K2CaBr4 (potassium calcium bromide) (#12), (100) face, 12.2-Å-thick slab by LDA => valence band maximum below the vacuum level 6.2 eV
Ca2NiCu (R3m), (11-20) surface, 4.0 Å film by HSE06 => calculated band gap E_g 0.0 eV